First-principles data

1. LuH3 (P-3c1): HSE06 hybrid DFT calculated widest band gap in the vicinity of the Fermi level 0.201 eV, calculated energy of the lowest unoccupied state relative to the highest occupied state 0.201 eV
2. TiBaP2S8 (P-3, no. 147), neutral V_{P} defect, supercell size: 36 atoms: EV93 calculated widest band gap in the vicinity of the Fermi level 0.853 eV, calculated energy of the lowest unoccupied state relative to the highest occupied state 0.037 eV
3. SnAg2Te3 (Fdd2, no. 43), I_{Te} defect (site 1 of 3), 1-in-12 replacement: HSE06 hybrid DFT calculated widest band gap in the vicinity of the Fermi level 0.387 eV, calculated energy of the lowest unoccupied state relative to the highest occupied state 0.000 eV; vs experiment: undoped SnAg2Te3 (phase not stated): band gap 0.08 eV (thermal gap, transport)
4. BiTe2Br4 (P-1), Se substituting for Te (site 2 of 2), 1 in 8: r²SCAN+D3(BJ) calculated widest band gap in the vicinity of the Fermi level 1.067 eV, calculated energy of the lowest unoccupied state relative to the highest occupied state 1.067 eV